With PET-OMat-S (machine-learned potential), we obtain for Nb4CN [C2/m, monoclinic] a formation energy from the elements of -0.67 eV per atom.
Calculations on ordered Sc0.25In0.5Al0.25N [Amm2, orthorhombic] with DFT-LDA (remark: doubtful: it includes the strain energy of another functional's geometry) yield a formation energy from the elements of -1.12 eV per atom.
Calculations on Rh3Sn [I4/mmm, tetragonal] with GGA-PBEsol yield a formation energy from the elements of -0.26 eV per atom.
Calculations on VIr [Pm-3m, cubic] with TM yield a formation energy from the elements of -0.22 eV per atom.
Calculations on ScNi4Zn [F-43m] with WC yield a formation energy from the elements of -0.43 eV per atom.
With PET-OMat-S (machine-learned potential), we obtain for NbW2 [Cmme, orthorhombic] a formation energy from the elements of -0.02 eV per atom.
With r²SCAN+SOC, we obtain for Au4In7Cu [P-43m, cubic] a formation energy from the elements of -0.24 eV per atom.
Calculations on ordered Cs0.5Na0.5S [Imm2, orthorhombic] with rMS-RPBEl yield a formation energy from the elements of -0.82 eV per atom.
With HSE, we obtain for Mg2PbO4 [Fd-3m, cubic] a formation energy from the elements of -1.94 eV per atom.
With HSE, we obtain for RbSrAs [P4/nmm, tetragonal] a formation energy from the elements of -0.88 eV per atom.
Calculations on MgZn5 [P-62m, hexagonal] with PET-OMat-S (machine-learned potential) yield a formation energy from the elements of -0.04 eV per atom.
Calculations on AlB4N5 [R3m, rhombohedral] with PET-OMat-S+D3(BJ) (machine-learned potential) yield a formation energy from the elements of -1.16 eV per atom.
Calculations on D022 MoNi3 [I4/mmm] with DFT-LDA (remark: doubtful: it includes the strain energy of another functional's geometry) yield a formation energy from the elements of -0.10 eV per atom.
Calculations on In6N2P2SbAs [P1, triclinic] with r²SCAN yield a formation energy from the elements of -0.13 eV per atom.
With GGA-PBEsol, we obtain for NiB [I41/amd] a formation energy from the elements of -0.29 eV per atom. When NiB (orthorhombic, Cmcm) is measured, the formation enthalpy is -46.4 kJ/mol (298 K).
Calculations on ordered Hg0.25Mg0.75Te [P-43m, cubic] with MACE-MPA-0 (machine-learned potential) yield a formation energy from the elements of -0.71 eV per atom.